First-principles data

Crystal; Symmetry; Theory; Mean atomic volume of the structure optimised with a machine-learned potential and not with DFT [Å^3/atom]; MLIP formation energy (MLIP-relaxed structure, no DFT relaxation) [eV/atom]; ML-potential decomposition energy (negative if stable, structure relaxed by the potential and not by DFT) [meV per atom]
AsCaIn2Sb; P-3m1, #164; a learned potential, on a structure that the potential relaxed and DFT didn't; 28.66; -0.591; 21